Simulation summary

| crystal | symmetry | case | functional | remark | result |
|---|---|---|---|---|---|
| HCO adsorbed on Ru(0001) precovered with 2.9 tmm per nm² | - | 1.02 nm² cell, tmm: trimethylenemethane | rev-vdW-DF2 | an adsorbed state may be short-lived | closest C(ads)–Ru(surf) contact 2.05 angstrom; closest O(ads)–Ru(surf) contact 2.08 angstrom; C–H bond length in the adsorbate 1.11 angstrom; C–O bond length in the adsorbate 1.32 angstrom |
| reaction Co(iPr-amd)2(g) + 4 SiH3Cl(g) → CoSi2(s) + 2 HiPr-amd(g) + 2 SiCl2(g) + 5 H2(g) | - | HiPr-amd: N,N'-diisopropylacetamidine, iPr-amd: N,N'-diisopropylacetamidinate | rev-vdW-DF2 | this method missed its lab check, putting depositions too far uphill | E_elec(products) − E_elec(reactants) -1.04 eV; reaction free energy at 200 °C with each gas at 1 bar -3.60 eV; reaction free energy at 300 °C with each gas at 1 bar -4.11 eV; reaction free energy at 400 °C with each gas at 1 bar -4.63 eV |
| the gas-phase protolysis CrO2Cl2 + H2O2 → CrO2(OOH)Cl + HCl | - | - | r²SCAN-D4//ωB97X-D3(BJ) | the same calculation in ωB97M-V missed its lab check on activation energies | enthalpy of activation at 298 K (singlet pathway, from separated reactants) 46.3 kJ/mol |
| SiO₂ cluster model Si(OH)₃-OSi(OSiH₃)₃ at the first transition state of its H₃PO₄-facilitated Si–O hydrolysis in water | - | 3 further explicit waters, etchant at 1 mol/L, associative path; at this point: Si-O forms | B3LYP-D4/C-PCM | - | internuclear distance of the scissile Si–O bond to the leaving group 1.624 angstrom; imaginary frequency magnitude 154 1/cm; silicon–oxygen separation along the forming bond 2.224 angstrom; bond angle between the attacking and departing groups 84 ° |
| W-site B in amorphous Ta₄₀W₃₅Si₂₅ | - | mean value over the sites sampled | RPBE on r²SCAN geometries | not checked against measurements; a learned potential made the glass; only 1 site gave a value; sites were chosen for an easy hop of the host's atom | vacancy binding energy, Eb, with a neighbouring W vacancy (positive if attractive) 0.57 eV; vacancy-assisted diffusion activation energy measured from the W self-diffusion value (difference of migration barriers, less the binding to the vacancy) -1.78 eV |
| A-type lanthanum(III) oxide | - | substitutional N on the O site, spin state with total moment 1 μB for defect charge +6 and 0 μB for defect charge +5, metastable form of the defect at charge +5 | HISS | it has rearranged away from the named sites; one charge is never the lowest (negative U); an unsure charge correction; such barriers missed their lab check, and real ones can be far lower | classical e⁻ capture barrier (CCD curve crossing, q_initial = +6) 1.90 eV; Marcus barrier for electron capture in charge state +6 1.52 eV |
| hydroxylated α-cristobalite SiO₂(101) (single silanols, 4.9 OH/nm²) | - | band of the symmetric C-H stretch of CH3 bonded to C (2 modes per cell) at the reacting site after the step O-HfCl3* + iPrOH → O-HfCl2(OiPr)* + HCl (earlier: HfCl4 binds at O-H and loses Cl as HCl), supercell cross-section 1.6 nm² | rev-vdW-DF2 | such values missed their lab check in r2SCAN+rVV10; the product may have lower forms | intensity-weighted average harmonic wavenumber 2942 1/cm |
| monoclinic hafnium dioxide | P2₁/c | substitutional Rh on the Hf site, charge -2, spin 1/2, about C1 symmetry, nucleus: O with 3 Hf at 2.08 to 2.14 Å, 2.54 Å from the atom with the most spin | PBEsol on HSE06 geometries | - | isotropic hyperfine parameter a for ¹⁷O -38.6 MHz; uniaxial hyperfine constant b of the oxygen-17 nucleus (A∥ = a + 2b) -5.23 MHz; N↑ − N↓ in the atom's Voronoi cell 0.045 electrons |
| β2(2×4) GaAs (001) slab with an otherwise bare surface | - | reaction PH3(g) + CH3* → PH2* + CH4(g) (exchange with a surface group; the molecule's H atom bonds to the surface group's C atom, and the rest of the molecule stays on the surface) at a surface Ga atom at the trench's edge, adjacent As-H group, surface supercell of 2.55 nm² | rev-vdW-DF2//r²SCAN+rVV10 | not checked against measurements | reaction energy after desorption of the gaseous product, relative to the separated reactants -0.25 eV; E_rxn at the most stable site found (separated products vs. separated reactants) -0.73 eV; pre-desorption reaction energy, from separated reactants to adsorbed products -0.42 eV; energy cost of desorbing the gaseous product from the surface 0.17 eV |
| zircon-type hafnium orthosilicate | - | substitutional Ge on the Hf site, charge +1, spin 1/2, about C1 symmetry, nucleus: O with 1 Si at 1.57 Å and 1 Hf at 2.08 Å, 2.56 Å from the atom with the most spin | r²SCAN on HSE06 geometries | the sign means little, as η is near 1 | ¹⁷O NQCC -2.70 MHz |
| O vacancy with extra NH, near the a-SiO₂/a-InGaZnO₄ interface | - | depth in a-InGaZnO₄ = 0.7 Å, relative to interface 2 | HISS | one site in one model; not checked against measurements | dissociation energy into the defect plus a free NH radical (positive if bound), charge 0 conserved 6.08 eV |
| sphalerite zinc(II) selenide | - | substitutional Al on the Zn site, charge state +1, free-carrier scattering neglected, defect concentration 1 × 10²⁰ cm⁻³ | PBEsol (partly with r²SCAN force constants) + T-matrix and Boltzmann transport | the same calculation in r2SCAN missed its lab check on dopants that give free carriers; the defect's scattering is probably a little low | lattice thermal conductivity κL at 200 K 25.6 W/(m K); lattice thermal conductivity κL at 400 K 11.9 W/(m K); lattice thermal conductivity κL at 600 K 7.39 W/(m K) |